Computed values

[DFT-r2SCAN] Y3Ir2NiAl3 [P-62m], (10-10) surface, 12.0 Å film: work function = 3.04 eV
[HSEsol] ZrSn2Se6, neutral Zr-on-Sn antisite (Zr_Sn) in a sheet, simulation box of 36 atoms: calculated widest DOS gap near the Fermi level EF = 0.927 eV, calculated ε(lowest unoccupied) − ε(highest occupied) = 0.927 eV
[PBEsol+DMFT] VSn [P6/mmm], (10-10) surface, 12.5 Å film: largest long-lived d-shell local moment in the paramagnetic state = 0.665 μB, maximum instantaneous local moment of a d shell = 2.100 μB, quasiparticle mass renormalization = 1.581
[DFT-HSE06] calcium metavanadate (CaV2O6) [C2/m], Re substituting for vanadium (Re_V), 25% Re substitution: calculated widest DOS gap near the Fermi level EF = 1.908 eV, net spin magnetisation per cell = 2 μB, largest atomic spin magnetic moment = 0.510 μB
[SevenNet-0 (machine-learned potential)] FeNi6 [Immm]: ΔEf = -0.02 eV/atom
[DFT-PBEsol] In5GaP3As3 [Pm], neutral In vacancy (V_In) (site 4 of 5), 24-atom supercell, referenced to the pure elements (remark: doubtful): formation energy E_f = 3.71 eV
[DFT-HSE06] Rb2ZnAsH [P2_1/m], neutral Rb vacancy (V_Rb) (17-fold site), simulation box of 30 atoms (remark: doubtful: a hybrid seldom loses a moment, so this one has probably kept a false state from its start): calculated widest DOS gap near the Fermi level EF = 1.999 eV, calculated ε(lowest unoccupied) − ε(highest occupied) = 0.000 eV, net spin magnetisation per cell = 0.010 μB, largest atomic spin magnetic moment = 0.102 μB
[DFT-r2SCAN] manganese aluminum (MnAl) [Pm-3m]: D(E) averaged from about 0.4 eV below to about 0.4 eV above EF = 0.506 states/eV per atom, spin polarization near the Fermi level = -42.15 %, largest atomic spin magnetic moment = 3.368 μB [experiment: MnAl (τ, P4/mmm): ordered moment = 1.94 μB (for Mn)]